Calculated properties

At the GGA-PBEsol level, a (100)-oriented surface of tetragonal Ir₂Mg₂Sr (#139) (10.9 Å film) shows a calculated energy band gap of 0.00 eV.